Pt (Fm-3m, no. 225), isolated [100] nanowire with a diameter of 0.63 nm, made, 8 atoms per repeat, in a competing spin state with moments of up to 0.1 μB that sum to 0.52 μB; DFT (PBEsol); energy above the non-magnetic state per 8-atom cell -0.002 eV